Compound & Symmetry & Method & Result \\
\hline
ZnIn2CrCl6 & Cm & r2SCAN+U+rVV10 shifted to the HSE06 gap & principal refractive index at 589 nm (axis nearly normal to the ab plane) 1.95; refractive index for 589 nm light polarised parallel to the b-axis 1.97; real part of the refractive index at 589 nm with the electric field 8° off the a axis 1.98 \\
monoclinic C$_{12}$H$_{12}$Cl$_{2}$CuN$_{8}$O$_{8}$ & C2/m, No. 12 & r2SCAN+rVV10 shifted to the HSE06 gap & RI at 589 nm (along a) 1.54; refractive index at 589 nm normal to the ab plane 1.80; refractive index for 589 nm light polarised parallel to the b-axis 1.91 \\
monoclinic H$_{3}$O$_{8}$P$_{2}$Rb$_{3}$ & C2/m, No. 12 & r2SCAN shifted to the HSE06 gap & refractive index for 589 nm light polarised parallel to the b-axis 1.53; real part of the refractive index at 589 nm with the electric field 34° off the a axis 1.54; refractive index n for 589 nm light polarised at 16° to the c axis 1.58 \\
RbMnPaN3 & P21/m & r2SCAN shifted to the HSE06 gap & real part of the refractive index at 589 nm with the electric field 32° off the a axis 2.03; refractive index n for 589 nm light polarised at 48° to the c axis 2.81; refractive index for 589 nm light polarised parallel to the b-axis 3.01 \\